{"compound": "trigonal YOF", "system": "K_{i}", "method": "DD-RSH-CAM", "remark": "this charge state isn't settled", "K–F nearest-neighbour bond length for charge +1 [Å]": 2.35, "K–F nearest-neighbour bond length for charge -2 [Å]": 2.35, "K–F nearest-neighbour bond length for charge -3 [Å]": 2.34}